formula	case	method	remark	result
amorphous SiO2 with 4.1 OH/nm²	band of the rock of CH3 bonded to N (the lower in wavenumber of 2 such; 4 modes per cell) at the reacting site after the step O-H* + Hf(NEtMe)4 → O-Hf(NEtMe)3* + HNEtMe, 1.5 nm² cell	rev-vdW-DF2	such values missed their lab check in r2SCAN+rVV10; one small patch, and a learned potential made the glass; the product may have lower forms	harmonic freq. (intensity-weighted avg.) 1102 1/cm
β-Si3N4(0001) with 6.0 NH2 and 6.0 NH per nm²	band of the umbrella of CH3 bonded to C (one mode per cell) at the reacting site after the step N-H* + Si(nPr)Cl3 → N-Si(nPr)Cl2* + HCl, 1.5 nm² cell	rev-vdW-DF2	such values missed their lab check in r2SCAN+rVV10; the product may have lower forms	harmonic frequency 1354 1/cm